Within r²SCAN, a neutral Ge-on-Pt antisite in Ca2PtGe2 (C2/m) (30-atom cell, from the pure elements) is found to have a ΔE_f of 1.67 eV.